Calculated properties

compound  symmetry  method  remark  heat of formation [eV/atom]
monoclinic Al$_2$GaInO$_6$  No. 15  r2SCAN+D3(BJ)  -  -2.56
monoclinic GeSeTe  No. 12  HSE06+D3(BJ)  doubtful: it includes the strain energy of another functional's geometry  -0.10